Computed values

Q: What does DFT-HSE06 give for a (101) film of Pt4AgCu5 (about 8 Å thick ({501} on the underlying tetragonal axes), with Co for the outermost Cu)?
A: The work function is 4.71 eV.

Task: estimate the DFT-HSE06 result for the point defect V_F (q = 0) in barium hexafluoroplumbate (BaPbF6) [R-3m] (supercell size: 24 atoms).
Answer: average nearest-neighbor outward relaxation at the defect site 0.062 Å and largest displacement magnitude among host-lattice atoms 0.519 Å

Q: What does DFT-HSE06 give for a neutral F vacancy (next to 1 H and 1 Mn) in K2H2MnOF5 [P21/m] (44-atom cell, from the pure elements) (remark: not the ground state; doubtful: it includes the strain energy of another functional's geometry)?
A: The ΔEf is 4.01 eV.

Q: What does DFT-PBEsol give for Cr3FeCo8 [Cm]?
A: The density of electronic states g(E) within roughly 0.4 eV on either side of the Fermi level is 1.247 states/eV per atom and the ΔE_mix vs. Cmcm CrCo2 and Cmcm FeCo2 is -13.72 meV atom⁻¹.

Q: What does DFT-PBEsol give for Ta3W3Mo [R3m]?
A: The C33 is 365.9 GPa, the C44 is 103.6 GPa, the Poisson's ratio (Hill) is 0.341, the longitudinal sound speed in the polycrystalline material is 4.762 km/s, the shear sound speed (polycrystalline) is 2.340 km/s and the Debye temperature from elastic wave velocities is 308.4 K.

Task: estimate the DFT-HSE06 result for a (11-20)-oriented LiBaP surface [P63/mmc] (11.2-Å-thick slab).
Answer: conduction band minimum below the vacuum level 2.01 eV

Task: estimate the DFT-PBEsol result for Nb substituting for U in K4BaU3O12 [Im-3m] (1 in 6).
Answer: largest on-site spin moment 0.151 μB

Task: estimate the PET-MAD-S 1.6 (machine-learned potential) result for RbSnCl2I [P21/m].
Answer: E_form -1.48 eV atom⁻¹

Q: What does mBEEF give for Mg2Ge2Sb3As [C2] (remark: doubtful: it includes the strain energy of another functional's geometry)?
A: The ΔE_mix vs. I-42d MgGeAs2 and I-42d MgGeSb2 is 12.18 meV atom⁻¹.

Q: What does DFT-PBEsol give for Hf3PtCu2Zn3 [P31m]?
A: The density of electronic states g(E) within roughly 0.4 eV on either side of the Fermi level is 0.702 states/eV per atom.

Q: What does evGW0@r²SCAN give for the point defect Nb_Pt in pyrite-type platinum pernitride (1 in every 8 substituted)?
A: The theoretical largest energy gap near the Fermi level is 0.545 eV and the theoretical energy gap between occupied and unoccupied states is 0.545 eV.

Task: estimate the SCAN+rVV10 result for a freestanding sheet of TlHCl2 [P21/m] (thickness of 2 layers).
Answer: cleaving energy 0.12 J/m^2

Task: estimate the mBEEF result for the point defect Zn_Al (next to 6 Al and 8 Ni) in PtNi2CuAl4 [P4mm] (1 in every 16 substituted) (remark: doubtful: it includes the strain energy of another functional's geometry).
Answer: ΔE_sub 0.94 eV

Task: estimate the DFT-HSE06 result for the point defect P_O (next to 2 Ir) in yttrium iridate (Y2Ir2O7) [Fd-3m] (1 in every 28 substituted).
Answer: density of electronic states g(E) within roughly 0.4 eV on either side of the Fermi level 0.195 states/eV per atom

Q: What does DFT-r2SCAN give for Sc substituting for Sb in rhombohedral Sb [R-3m] (1.85% Sc) (remark: doubtful: the k-mesh, or the interpolation on it, may be too coarse)?
A: The density of electronic states g(E) within roughly 0.4 eV on either side of the Fermi level is 0.171 states/eV per atom.

Q: What does r²SCAN+D3(BJ) give for the point defect Cl_Se (6-fold site) in Sb2SeTe2 [P-1] (1 in every 6 substituted)?
A: The unit-cell parameter a is 4.283 Å, the lattice constant b is 11.04 Å, the c lattice constant is 11.26 Å, the average nearest-neighbor distance at the 6-coordinate dopant site is 3.128 Å and the relative change in volume per atom is 0.851 %.

Q: What does DFT-r2SCAN give for a (11-20)-oriented BaMg2Zn2Ge2 surface [R-3m] (8.9-Å-thick slab)?
A: The average nearest-neighbor distance is 2.749 Å, the vertical distance between the film's topmost and bottommost nuclei is 7.466 Å and the shortest interatomic distance is 2.530 Å.

Q: What does DFT (LDA) give for TiNi2 [P63/mmc] (remark: doubtful: it includes the strain energy of another functional's geometry)?
A: The E_form is -0.37 eV atom⁻¹.

Q: What does r²SCAN+SOC give for the point defect Ga_Zn (4-fold site) in Ba2MgZn3Si4 [P-4m2] (1 in every 12 substituted) (remark: doubtful: it includes the strain energy of another functional's geometry)?
A: The ΔE_sub is -0.23 eV.

Q: What does PBEsol+SOC give for thallium manganese chloride (TlMnCl3) [Pnma]?
A: The total magnetic moment per atom is 1.00 μ_B/atom.

Q: What does vdW-DF give for the (11-20) surface of AlB3P2As2 [P3m1] (5.1 Å film) (remark: doubtful: it includes the strain energy of another functional's geometry)?
A: The surface energy is 0.69 J/m^2.

Task: estimate the DFT-PBEsol result for Mg2Cd6TeSSe6 [P1].
Answer: E_form -0.70 eV atom⁻¹

Q: What does DFT-PBEsol give for CaZnAl [Imm2]?
A: The atomic volume is 21.0 Å³/atom.

Q: What does DFT-HSE06 give for the point defect V_C (q = 0) in dizirconium carbide (Zr2C) [P-3m1] (supercell size: 27 atoms)?
A: The density of electronic states g(E) within roughly 0.4 eV on either side of the Fermi level is 0.585 states/eV per atom.